formula	symmetry	system	theory	E_surf [J m-2]
TiCu3	Fm-3m	(110) surface	r2SCAN+rVV10	2.23